Compound & Space group & Case & Method & Remark & Result \\
\hline
trigonal NbWCN & P3m1, trigonal & - & r2SCAN meta-GGA & - & lattice constant a 3.056 Å; lattice constant c 10.70 Å; density 11.62 g/cm³; mean distance to the nearest neighbour 2.172 Å; shortest distance from C to its first shell of neighbours 2.092 Å; longest distance from C to its first shell of neighbours 2.309 Å \\
rhombohedral Sr$_{3}$Bi$_{2}$Se$_{6}$ & R$\bar{3}$m, rhombohedral & -1.2% axial strain in the [1$\bar{1}$00] direction & r2SCAN+D3(BJ) & - & lattice constant a 4.262 Å; lattice constant c 61.68 Å; density 5.886 g/cm³; mean distance to the nearest neighbour 2.999 Å; shortest distance from Se to its first shell of neighbours 2.866 Å; longest distance from Se to its first shell of neighbours 3.127 Å \\
tetragonal CrNbF$_{6}$ & P4/mmm, tetragonal & moments aligned ferromagnetically & r2SCAN meta-GGA & - & lattice constant a 4.005 Å; lattice constant c 7.929 Å; density 3.380 g/cm³; mean distance to the nearest neighbour 1.980 Å \\
tetragonal Sn$_{2}$CrTe$_{2}$F$_{2}$ & P$\bar{4}$m2, tetragonal & under biaxial strain of +4.5% in the (001) plane & r2SCAN meta-GGA & not the ground state & lattice constant a 4.245 Å; lattice constant c 9.349 Å; density 5.742 g/cm³; mean distance to the nearest neighbour 2.625 Å; shortest distance from Sn to its first shell of neighbours 2.534 Å; longest distance from Sn to its first shell of neighbours 2.534 Å \\